r2SCAN+rVV10 run on Br3GeLi in #161 finished: electron effective mass = 0.98 m_e
r2SCAN meta-GGA run on Bi2CaO5 in #61 finished: electron effective mass = 0.60 m_e
r2SCAN+rVV10 run on C18H16N2O2 in #2 finished: electron effective mass = 19.00 m_e
r2SCAN+rVV10 run on BaBr6Th in #51 finished: electron effective mass = 13.00 m_e